Calculated properties

| crystal | symmetry | method | result |
|---|---|---|---|
| HfZr | C2/m | DFT (r2SCAN) | plasma frequency 4.04 eV; rms band velocity at the Fermi level 4.62 ×10⁵ m/s; product of electrical resistivity ρ and carrier mean free path λ 14.6 ×10⁻¹⁶ Ω m²; lowest Drude plasma frequency 3.99 eV; largest intraband plasma frequency 4.14 eV; product of resistivity and electron mean free path along the most favourable axis 12.8 ×10⁻¹⁶ Ω m² |
| MnPd4Ag3 | I4/mmm | DFT (r2SCAN) | plasma frequency 5.72 eV; rms band velocity at the Fermi level 8.25 ×10⁵ m/s; product of electrical resistivity ρ and carrier mean free path λ 13.9 ×10⁻¹⁶ Ω m²; lowest Drude plasma frequency 5.69 eV; largest intraband plasma frequency 5.77 eV; product of resistivity and electron mean free path along the most favourable axis 13.5 ×10⁻¹⁶ Ω m² |
| BaYbAsBr | R3m | r²SCAN+rVV10 | plasma frequency 1.06 eV; rms band velocity at the Fermi level 1.48 ×10⁵ m/s; product of electrical resistivity ρ and carrier mean free path λ 122 ×10⁻¹⁶ Ω m²; lowest Drude plasma frequency 1.04 eV; largest intraband plasma frequency 1.08 eV; product of resistivity and electron mean free path along the most favourable axis 113 ×10⁻¹⁶ Ω m² |
| Nb₅ZnSn₃ | P6₃/mcm | DFT (r2SCAN) | plasma frequency 2.63 eV; rms band velocity at the Fermi level 2.77 ×10⁵ m/s; product of electrical resistivity ρ and carrier mean free path λ 22.8 ×10⁻¹⁶ Ω m²; lowest Drude plasma frequency 2.54 eV; largest intraband plasma frequency 2.67 eV; product of resistivity and electron mean free path along the most favourable axis 22.2 ×10⁻¹⁶ Ω m² |
| Hf12In3Al | P4/mmm | DFT (r2SCAN) | plasma frequency 3.12 eV; rms band velocity at the Fermi level 3.30 ×10⁵ m/s; product of electrical resistivity ρ and carrier mean free path λ 17.5 ×10⁻¹⁶ Ω m²; lowest Drude plasma frequency 3.02 eV; largest intraband plasma frequency 3.17 eV; product of resistivity and electron mean free path along the most favourable axis 16.7 ×10⁻¹⁶ Ω m² |
| LaMgGa | Pnma | DFT (r2SCAN) | plasma frequency 2.54 eV; rms band velocity at the Fermi level 5.37 ×10⁵ m/s; product of electrical resistivity ρ and carrier mean free path λ 43.5 ×10⁻¹⁶ Ω m²; lowest Drude plasma frequency 2.42 eV; largest intraband plasma frequency 2.73 eV; product of resistivity and electron mean free path along the most favourable axis 38.2 ×10⁻¹⁶ Ω m² |
| BaAg₂F₅ | C2/m | r²SCAN+rVV10 | plasma frequency 1.58 eV; rms band velocity at the Fermi level 2.65 ×10⁵ m/s; product of electrical resistivity ρ and carrier mean free path λ 52.6 ×10⁻¹⁶ Ω m²; lowest Drude plasma frequency 0.07 eV; largest intraband plasma frequency 2.67 eV; product of resistivity and electron mean free path along the most favourable axis 18.5 ×10⁻¹⁶ Ω m² |
| SrPd₄P₂ | P4₂/mnm | DFT (r2SCAN) | plasma frequency 3.54 eV; rms band velocity at the Fermi level 4.10 ×10⁵ m/s; product of electrical resistivity ρ and carrier mean free path λ 17.9 ×10⁻¹⁶ Ω m²; lowest Drude plasma frequency 3.01 eV; largest intraband plasma frequency 4.42 eV; product of resistivity and electron mean free path along the most favourable axis 12.3 ×10⁻¹⁶ Ω m² |
| FeIr₂ | C2/m | DFT (r2SCAN) | plasma frequency 3.90 eV; rms band velocity at the Fermi level 3.42 ×10⁵ m/s; product of electrical resistivity ρ and carrier mean free path λ 12.2 ×10⁻¹⁶ Ω m²; lowest Drude plasma frequency 2.30 eV; largest intraband plasma frequency 5.68 eV; product of resistivity and electron mean free path along the most favourable axis 6.13 ×10⁻¹⁶ Ω m² |
| Zr₂Pd₄Cu₃ | C2/m | DFT (r2SCAN) | plasma frequency 3.53 eV; rms band velocity at the Fermi level 4.05 ×10⁵ m/s; product of electrical resistivity ρ and carrier mean free path λ 17.0 ×10⁻¹⁶ Ω m²; lowest Drude plasma frequency 2.98 eV; largest intraband plasma frequency 4.03 eV; product of resistivity and electron mean free path along the most favourable axis 13.5 ×10⁻¹⁶ Ω m² |
| ScZr₂NbO | P4/mmm | DFT (r2SCAN) | plasma frequency 4.46 eV; rms band velocity at the Fermi level 4.63 ×10⁵ m/s; product of electrical resistivity ρ and carrier mean free path λ 12.0 ×10⁻¹⁶ Ω m²; lowest Drude plasma frequency 4.39 eV; largest intraband plasma frequency 4.59 eV; product of resistivity and electron mean free path along the most favourable axis 12.0 ×10⁻¹⁶ Ω m² |
| PdCu₄Al₂ | I4/mmm | DFT (r2SCAN) | plasma frequency 7.42 eV; rms band velocity at the Fermi level 9.74 ×10⁵ m/s; product of electrical resistivity ρ and carrier mean free path λ 8.85 ×10⁻¹⁶ Ω m²; lowest Drude plasma frequency 7.07 eV; largest intraband plasma frequency 7.58 eV; product of resistivity and electron mean free path along the most favourable axis 8.31 ×10⁻¹⁶ Ω m² |
| BaGa₂Al₂ | I4/mmm | DFT (r2SCAN) | plasma frequency 3.71 eV; rms band velocity at the Fermi level 6.89 ×10⁵ m/s; product of electrical resistivity ρ and carrier mean free path λ 26.4 ×10⁻¹⁶ Ω m²; lowest Drude plasma frequency 2.41 eV; largest intraband plasma frequency 4.21 eV; product of resistivity and electron mean free path along the most favourable axis 21.2 ×10⁻¹⁶ Ω m² |
| Sc₅ZrIr₆ | Immm | DFT (r2SCAN) | plasma frequency 5.01 eV; rms band velocity at the Fermi level 5.67 ×10⁵ m/s; product of electrical resistivity ρ and carrier mean free path λ 12.3 ×10⁻¹⁶ Ω m²; lowest Drude plasma frequency 2.87 eV; largest intraband plasma frequency 5.85 eV; product of resistivity and electron mean free path along the most favourable axis 9.03 ×10⁻¹⁶ Ω m² |
| SrCa₃Al₈ | R3m | DFT (r2SCAN) | plasma frequency 5.64 eV; rms band velocity at the Fermi level 7.98 ×10⁵ m/s; product of electrical resistivity ρ and carrier mean free path λ 12.6 ×10⁻¹⁶ Ω m²; lowest Drude plasma frequency 5.44 eV; largest intraband plasma frequency 5.73 eV; product of resistivity and electron mean free path along the most favourable axis 12.2 ×10⁻¹⁶ Ω m² |
| cubic Laves phase NbCr₂ | - | DFT (r2SCAN) | plasma frequency 3.97 eV; rms band velocity at the Fermi level 2.82 ×10⁵ m/s; product of electrical resistivity ρ and carrier mean free path λ 9.97 ×10⁻¹⁶ Ω m² |
| TiTa₅Mo₆ | Immm | DFT (r2SCAN) | plasma frequency 6.79 eV; rms band velocity at the Fermi level 5.71 ×10⁵ m/s; product of electrical resistivity ρ and carrier mean free path λ 6.95 ×10⁻¹⁶ Ω m²; lowest Drude plasma frequency 6.32 eV; largest intraband plasma frequency 7.57 eV; product of resistivity and electron mean free path along the most favourable axis 5.79 ×10⁻¹⁶ Ω m² |
| V₂NiPt₃ | Pmm2 | DFT (r2SCAN) | plasma frequency 3.61 eV; rms band velocity at the Fermi level 3.24 ×10⁵ m/s; product of electrical resistivity ρ and carrier mean free path λ 14.4 ×10⁻¹⁶ Ω m²; lowest Drude plasma frequency 2.22 eV; largest intraband plasma frequency 4.73 eV; product of resistivity and electron mean free path along the most favourable axis 8.80 ×10⁻¹⁶ Ω m² |
| La2Cu3Ga5 | P-4m2 | DFT (r2SCAN) | plasma frequency 3.95 eV; rms band velocity at the Fermi level 5.54 ×10⁵ m/s; product of electrical resistivity ρ and carrier mean free path λ 18.7 ×10⁻¹⁶ Ω m²; lowest Drude plasma frequency 3.14 eV; largest intraband plasma frequency 4.30 eV; product of resistivity and electron mean free path along the most favourable axis 16.0 ×10⁻¹⁶ Ω m² |
| Tl₂MnUTe₄ | P2/m | r²SCAN+rVV10 | plasma frequency 1.35 eV; rms band velocity at the Fermi level 3.16 ×10⁵ m/s; product of electrical resistivity ρ and carrier mean free path λ 96.7 ×10⁻¹⁶ Ω m²; lowest Drude plasma frequency 0.29 eV; largest intraband plasma frequency 1.95 eV; product of resistivity and electron mean free path along the most favourable axis 59.0 ×10⁻¹⁶ Ω m² |
| Ag₄Au₄Sb | I4/mmm | DFT (r2SCAN) | plasma frequency 5.89 eV; rms band velocity at the Fermi level 9.39 ×10⁵ m/s; product of electrical resistivity ρ and carrier mean free path λ 13.8 ×10⁻¹⁶ Ω m²; lowest Drude plasma frequency 5.86 eV; largest intraband plasma frequency 5.94 eV; product of resistivity and electron mean free path along the most favourable axis 12.6 ×10⁻¹⁶ Ω m² |
| LaMgCu₂Ge₂ | P3̄m1 | DFT (r2SCAN) | plasma frequency 4.44 eV; rms band velocity at the Fermi level 6.19 ×10⁵ m/s; product of electrical resistivity ρ and carrier mean free path λ 16.6 ×10⁻¹⁶ Ω m²; lowest Drude plasma frequency 4.32 eV; largest intraband plasma frequency 4.67 eV; product of resistivity and electron mean free path along the most favourable axis 15.2 ×10⁻¹⁶ Ω m² |
| Pd₁₂GaBi₃ | P4/mmm | DFT (r2SCAN) | plasma frequency 3.10 eV; rms band velocity at the Fermi level 3.52 ×10⁵ m/s; product of electrical resistivity ρ and carrier mean free path λ 20.3 ×10⁻¹⁶ Ω m²; lowest Drude plasma frequency 2.41 eV; largest intraband plasma frequency 3.40 eV; product of resistivity and electron mean free path along the most favourable axis 17.1 ×10⁻¹⁶ Ω m² |
| Y₅BiSb₄ | Immm | r²SCAN+rVV10 | plasma frequency 2.20 eV; rms band velocity at the Fermi level 6.99 ×10⁵ m/s; product of electrical resistivity ρ and carrier mean free path λ 72.3 ×10⁻¹⁶ Ω m²; lowest Drude plasma frequency 2.18 eV; largest intraband plasma frequency 2.22 eV; product of resistivity and electron mean free path along the most favourable axis 71.9 ×10⁻¹⁶ Ω m² |
| SmRuAsO | P4/nmm | DFT (r2SCAN) | plasma frequency 2.72 eV; rms band velocity at the Fermi level 4.58 ×10⁵ m/s; product of electrical resistivity ρ and carrier mean free path λ 31.7 ×10⁻¹⁶ Ω m²; lowest Drude plasma frequency 0.37 eV; largest intraband plasma frequency 3.32 eV; product of resistivity and electron mean free path along the most favourable axis 21.2 ×10⁻¹⁶ Ω m² |
| Ag₅Au | Amm2 | DFT (r2SCAN) | plasma frequency 8.24 eV; rms band velocity at the Fermi level 13.0 ×10⁵ m/s; product of electrical resistivity ρ and carrier mean free path λ 9.68 ×10⁻¹⁶ Ω m²; lowest Drude plasma frequency 8.05 eV; largest intraband plasma frequency 8.44 eV; product of resistivity and electron mean free path along the most favourable axis 8.93 ×10⁻¹⁶ Ω m² |
| Ba2Pd4SnSb3 | P-4m2 | DFT (r2SCAN) | plasma frequency 4.19 eV; rms band velocity at the Fermi level 5.79 ×10⁵ m/s; product of electrical resistivity ρ and carrier mean free path λ 16.8 ×10⁻¹⁶ Ω m²; lowest Drude plasma frequency 2.51 eV; largest intraband plasma frequency 4.81 eV; product of resistivity and electron mean free path along the most favourable axis 13.0 ×10⁻¹⁶ Ω m² |
| Ti₂Ni₂Ga | P4/mbm | DFT (r2SCAN) | plasma frequency 3.67 eV; rms band velocity at the Fermi level 3.65 ×10⁵ m/s; product of electrical resistivity ρ and carrier mean free path λ 14.1 ×10⁻¹⁶ Ω m²; lowest Drude plasma frequency 2.29 eV; largest intraband plasma frequency 5.48 eV; product of resistivity and electron mean free path along the most favourable axis 6.84 ×10⁻¹⁶ Ω m² |
| FeTi₃Te₆ | R3̄ | DFT (r2SCAN) | plasma frequency 1.03 eV; rms band velocity at the Fermi level 1.73 ×10⁵ m/s; product of electrical resistivity ρ and carrier mean free path λ 91.7 ×10⁻¹⁶ Ω m²; lowest Drude plasma frequency 0.97 eV; largest intraband plasma frequency 1.06 eV; product of resistivity and electron mean free path along the most favourable axis 84.3 ×10⁻¹⁶ Ω m² |
| Ir2SnSb | Pmc21 | DFT (r2SCAN) | plasma frequency 3.68 eV; rms band velocity at the Fermi level 6.48 ×10⁵ m/s; product of electrical resistivity ρ and carrier mean free path λ 25.3 ×10⁻¹⁶ Ω m²; lowest Drude plasma frequency 2.98 eV; largest intraband plasma frequency 4.67 eV; product of resistivity and electron mean free path along the most favourable axis 17.0 ×10⁻¹⁶ Ω m² |
| SrCu₂In | R3̄m | DFT (r2SCAN) | plasma frequency 5.58 eV; rms band velocity at the Fermi level 7.35 ×10⁵ m/s; product of electrical resistivity ρ and carrier mean free path λ 13.1 ×10⁻¹⁶ Ω m²; lowest Drude plasma frequency 2.65 eV; largest intraband plasma frequency 6.57 eV; product of resistivity and electron mean free path along the most favourable axis 9.94 ×10⁻¹⁶ Ω m² |
| MgPdCu₄ | F4̄3m | DFT (r2SCAN) | plasma frequency 6.31 eV; rms band velocity at the Fermi level 7.75 ×10⁵ m/s; product of electrical resistivity ρ and carrier mean free path λ 9.99 ×10⁻¹⁶ Ω m² |